Computed values

bare ruthenium(0001), reaction Mo(cht)(CO)3 → C10H7MoO3* + H* (by C-H scission; Mo(cht)(CO)3 = tricarbonyl(cycloheptatriene)molybdenum), 1.01 nm² cell, gas at 10 Pa; transition-state theory on optB88-vdW//r2SCAN+rVV10 (remark: r2SCAN+rVV10 missed its lab check on sticking probabilities; the adsorbed molecule has a nearly broken bond); Arrhenius activation energy at 250 °C, relative to the adsorbed state 0.89 eV; log10(k/s⁻¹) from the adsorbed state at 250 °C 5.1
amorphous HfO2 surface with an OH density of 6.7 nm⁻², reaction O-H* + Hf(NEtMe)4 → O-Hf(NEtMe)3* + HNEtMe (Hf(NEtMe)4 = tetrakis(ethylmethylamido)hafnium) at a full inhibitor layer of (dimethylamino)trimethylsilane (bound by SiMe3(NMe2) + H* → SiC3H9* + C2H7N; 2.5 per nm²), 1.19 nm² cell, gas at 10 Pa; transition-state theory on HSE06-D3(BJ)//r2SCAN+rVV10 (remark: not checked against measurements; a surface atom is drawn up, over an unknown barrier; from a constrained structure, not a true saddle; one patch of a glass that a learned potential made; the top may be a constrained point on the way into the layer; with estimated vibrations); Arrhenius activation energy at 250 °C, relative to the adsorbed state 1.61 eV; log10(k/s⁻¹) from the adsorbed state at 250 °C -6.1; log10 k_r (reverse reaction, k_r in s⁻¹) at 250 °C 3.4; decadic logarithm of the reaction probability per incident molecule at 250 °C -17.2
amorphous SiO2 surface with an OH density of 4.1 nm⁻², reaction OH* + EtOH → OEt* + H2O (EtOH = ethanol), 1.45 nm² cell, gas at 10 Pa; transition-state theory on optB88-vdW//r2SCAN+rVV10 (remark: r2SCAN+rVV10 missed its lab check on sticking probabilities; a higher saddle may lie on the way; one patch of a glass that a learned potential made; the saddle covers only part of the step; the slab has a lower form); Arrhenius activation energy at 250 °C, relative to the adsorbed state 1.27 eV; log10(k/s⁻¹) from the adsorbed state at 250 °C -0.8; log10 k_r (reverse reaction, k_r in s⁻¹) at 250 °C 5.4; decadic logarithm of the reaction probability per incident molecule at 250 °C -8.1
pristine TiN(100), reaction MoCp2H2 → MoH2(C5H5)* + C5H5* (MoCp2H2 = bis(cyclopentadienyl)dihydridomolybdenum) at a full inhibitor layer of acetylacetone (enol) (bound by Hacac → C5H7O2* + ½ H2; 3.4 per nm²), less one molecule per cell,, 1.78 nm² cell, gas at 10 Pa; transition-state theory on r2SCAN+rVV10 (remark: not checked against measurements; a structure isn't fully relaxed; from a constrained structure, not a true saddle; its electronic state is in doubt; with estimated vibrations); Arrhenius activation energy at 250 °C, relative to the adsorbed state 3.75 eV; log10 of the first-order pre-exponential factor for reaction of the adsorbed species in s⁻¹ at 250 °C 12.3; log10(k/s⁻¹) from the adsorbed state at 250 °C -23.9; decadic logarithm of the reaction probability per incident molecule at 250 °C -36.9
amorphous Al2O3 with 7.2 OH per nm², reaction Mo(CO)6 → Mo(CO)5* + CO at a full inhibitor layer of (dimethylamino)trimethylsilane (bound by SiMe3(NMe2) + H* → SiC3H9* + C2H7N; 2.7 per nm²), less one molecule per cell,, 1.11 nm² cell, gas at 10 Pa; transition-state theory on ωB97M-V//r2SCAN+rVV10 (remark: not checked against measurements; one patch of a glass that a learned potential made; the slab has a lower form; with estimated vibrations); Arrhenius activation energy at 250 °C, relative to the adsorbed state 1.29 eV; log10(k/s⁻¹) from the adsorbed state at 250 °C -1.0; log10 k_r (reverse reaction, k_r in s⁻¹) at 250 °C 3.5; decadic logarithm of the reaction probability per incident molecule at 250 °C -11.3
bare copper(111), reaction HfCp(NMe2)3 → C11H22HfN3* + H* (by C-H scission; HfCp(NMe2)3 = (cyclopentadienyl)tris(dimethylamido)hafnium) at a full inhibitor layer of trichloro(propyl)silane (bound by Si(nPr)Cl3 → SiC3H7Cl2* + Cl*; 2.0 per nm²), less one molecule per cell,, 1.48 nm² cell, gas at 10 Pa; transition-state theory on optB88-vdW//r2SCAN+rVV10 (remark: not checked against measurements; an unconfirmed saddle; the inhibitors move aside, over an unknown barrier; with estimated vibrations); Arrhenius activation energy at 250 °C, relative to the adsorbed state 0.53 eV; log10(k/s⁻¹) from the adsorbed state at 250 °C 7.7; log10 k_r (reverse reaction, k_r in s⁻¹) at 250 °C 11.6; decadic logarithm of the reaction probability per incident molecule at 250 °C 0.0
β-phase Si3N4(0001) covered by 6.0 OH and 6.0 NH per nm², reaction [C4H12NSi]* + Ru(tmm)(CO)3 → [C4H12NSi]Ru(tmm)(CO)2* + CO (Ru(tmm)(CO)3 = tricarbonyl(trimethylenemethane)ruthenium) at a full inhibitor layer of bis(dimethylamino)dimethylsilane (bound by SiMe2(NMe2)2 + H* → SiC4H12N* + C2H7N; 2.0 per nm²), 1.50 nm² cell, gas at 10 Pa; transition-state theory on optB88-vdW//r2SCAN+rVV10 (remark: not checked against measurements; an unconfirmed saddle; the slab has a lower form; with estimated vibrations); Arrhenius activation energy at 250 °C, relative to the adsorbed state 1.77 eV; log10(k/s⁻¹) from the adsorbed state at 250 °C -4.2; log10 k_r (reverse reaction, k_r in s⁻¹) at 250 °C 6.1; decadic logarithm of the reaction probability per incident molecule at 250 °C -17.4
bare tungsten(110), reaction [C7H7N]H* + HfCl4 → [C7H7N]HfCl3* + HCl at a full inhibitor layer of p-toluidine (bound by toluidine → C7H8N* + ½ H2; 2.0 per nm²), 1.48 nm² cell, gas at 10 Pa; transition-state theory on optB88-vdW//r2SCAN+rVV10 (remark: not checked against measurements; with estimated vibrations); Arrhenius activation energy at 250 °C, relative to the adsorbed state 1.74 eV; log10(k/s⁻¹) from the adsorbed state at 250 °C -3.6; log10 k_r (reverse reaction, k_r in s⁻¹) at 250 °C 11.5; decadic logarithm of the reaction probability per incident molecule at 250 °C -9.8